First-principles data

- kotulskite (palladium monotelluride) (P6₃/mmc): r²SCAN αV/3 at 300 K 15.0 10⁻⁶/K, linear thermal expansivity α averaged over the range 300–1000 K 15.3 10⁻⁶/K, fully quasi-harmonic thermal expansion coefficient at 300 K 16.8 10⁻⁶/K, electronic component αe of the coefficient of thermal expansion 0.1 10⁻⁶/K, Gruneisen constant at 300 K 2.44, thermal pressure coefficient at 300 K 4.6 MPa/K